r²SCAN+rVV10 run on Y8IrGe3Te4 in R-3m finished: Y 4d projected DOS at the Fermi level (states/eV per Y atom) = 0.56, Ir 5d projected DOS at the Fermi level (states/eV per Ir atom) = 0.11, Ge 4s projected DOS at the Fermi level (states/eV per Ge atom) = 0.005, Ge 4p projected DOS at the Fermi level (states/eV per Ge atom) = 0.12, Te 5s projected DOS at the Fermi level (states/eV per Te atom) = 0.010, Te 5p projected DOS at the Fermi level (states/eV per Te atom) = 0.040
r²SCAN+rVV10 run on Rb₂Mg₃Br₈ in No. 12 finished: calculated E_gap = 4.5 eV
r²SCAN+rVV10 run on Fr₂TlAlCl₆ in No. 225 finished: number of 6s electrons per thallium atom in filled states = 1.9, VBM-referenced center of mass of the occupied Tl 6s partial DOS = -2.75 eV, number of 6p electrons per thallium atom in filled states = 0.8, number of 3p electrons per aluminum atom in filled states = 1.6, number of 3p electrons per chlorine atom in filled states = 5.6, VBM-referenced center of mass of the occupied Cl 3p partial DOS = -1.75 eV
r²SCAN+rVV10 run on C11H13N5O4S in P-1 finished: number of 2p electrons per carbon atom in filled states = 2.5, VBM-referenced center of mass of the occupied C 2p partial DOS = -5.78 eV, number of 1s electrons per hydrogen atom in filled states = 0.6, VBM-referenced center of mass of the occupied H 1s partial DOS = -6.34 eV, number of 2p electrons per oxygen atom in filled states = 4.4, VBM-referenced center of mass of the occupied O 2p partial DOS = -4.85 eV